When hexagonal Br3 Ge1 Li1 in P6_3 is calculated with DD-r2SCANH with spin-orbit coupling, the calculated band gap is 3.89 eV. When CaLuNi2P2 in P63/mmc is calculated with DFT (r2SCAN), the calculated band gap is 0.00 eV.